Within HSE06 on r²SCAN geometries, an extra yttrium atom in phosphosilicate glass with a 1:8 P-to-Si ratio (charge +1, Fermi level at mid-gap, mean over cells' lowest sites) (remark: not checked against measurements; the glass is a bond-switching model) is found to have a solution energy with a gas-phase Y atom as reference of -7.63 eV.
Within r2SCAN, P_i in amorphous MoN (relaxed from the largest voids, mean over sites) (remark: not checked against measurements; a learned potential made the glass) is found to have a solution energy relative to bulk P of 0.27 eV.
Within r2SCAN, a substitutional Pt impurity at the B site in tantalum diboride (TaB2) (P6/mmm) (remark: not checked against measurements; the ideal crystal is unstable in this method) is found to have a Pt impurity formation energy, referenced to bulk Pt and bulk B of 1.75 eV.
A substitutional Y impurity at the Mo site in molybdenum mononitride (MoN) (Pnma) (rich limits set by the pure elements or spontaneous vacancies, ignoring other compounds) was studied in PBEsol on r²SCAN geometries (remark: not checked against measurements; the perfect host can distort, which makes this less sure), where its solution energy of Y under Mo-rich conditions, relative to bulk Y equals -0.86 eV and its solution energy of Y under N-rich conditions, relative to bulk Y equals -1.93 eV.
A substitutional Li impurity at the Si site in trinickel silicide (Ni3Si) (Pm-3m) (rich limits set by the pure elements or spontaneous vacancies, ignoring other compounds) was studied in PBEsol on r²SCAN geometries (remark: not checked against measurements), where its solution energy of Li under Ni-rich conditions, relative to bulk Li equals 0.21 eV and its solution energy of Li under Si-rich conditions, relative to bulk Li equals 2.32 eV.
Within r2SCAN, the Ag interstitial in hafnium (Hf) (P63/mmc) (remark: not checked against measurements) is found to have a solution energy of Ag relative to bulk Ag of 3.56 eV.
Within DD-PBE0 on r²SCAN geometries, Co_i in amorphous ZrSiO4 (charge +2, Fermi level at mid-gap, mean over cells' lowest sites) (remark: not checked against measurements; a learned potential made the glass) is found to have a solution energy with a gas-phase Co atom as reference of -4.57 eV.
interstitial W in a-C:H (36 at.% H) (charge +1, Fermi level at mid-gap, mean over cells' lowest sites) was studied in HSE06 on r²SCAN geometries (remark: not checked against measurements; the glass is a bond-switching model; the glass settled further in some cells), where its solution energy with a gas-phase W atom as reference equals -3.36 eV.